Computed values

Ga2YLa(110) surface in P4/mmm, no. 123, 10.2 Å film / PET-OMat-S (machine-learned potential) / E_surf: 0.85 J m⁻²
VRuIrGa in F-43m, (110) surface, 4.2 Å film / PBEsol / E_surf: 2.06 J m⁻²
Cd2Gd(11-20) surface in P6/mmm, no. 191, 4.9 Å film / PBEsol / E_surf: 1.04 J m⁻²
InMgLi2(110) surface in Fm-3m, no. 225, 7.0 Å film / PBEsol / E_surf: 0.77 J m⁻²